Simulation summary

At the HSE06+D3(BJ) level, the neutral Se vacancy (site 1 of 3) in Pt3TeS2Se3 in P3m1 (36 atoms per supercell) shows a density of states within about 0.4 eV of the Fermi level of 0.163 states/eV per atom.
At the r2SCAN meta-GGA level, V2RhPt in Cmmm shows a density of states within about 0.4 eV of the Fermi level of 0.841 states/eV per atom.